Calculations on an In atom (bonded to 6 O; 3.53 Å from the defect) at an O vacancy holding one H (charge -1; as H on metal; the missing O was bonded to 1 In, 1 Ga and 1 Zn; nearest metals In at 1.8 Å, Zn at 1.9 Å, Ga at 2.1 Å, In at 2.7 Å and In at 3.5 Å) in amorphous InGaZnO4 with r²SCAN (remark: such values missed their lab check, which had only other elements; a learned potential made the glass; it may ionize in a larger cell; metals trap two of the electrons, and in HSE06 such forms are almost never as stable as charge +1) yield a quadrupole coupling C_Q of ¹¹⁵In of 109 MHz and a field-gradient asymmetry η of 0.39.